Computed values

At the revM11 level, ordered Zn$_{0.75}$Hg$_{0.25}$S (P$\bar{4}$3m) shows a calculated E$_{g}$ of 7.05 eV.

According to HISS, B$_{2}$Al$_{2}$N$_{3}$As (Cmm2) (remark: doubtful) has a calculated E$_{g}$ of 0.40 eV.